Simulation summary

With r²SCAN (VASP, unrelaxed, k points: 4), we obtain for B for Si in plane 1 (site 3, with 4 Ti and 2 Si as neighbours) at a contact of amorphous Ti0.50Si0.50 on Si, sample 14 an energy of segregation from the bulk of -0.14 eV and an electron barrier height shift of 0.06 eV.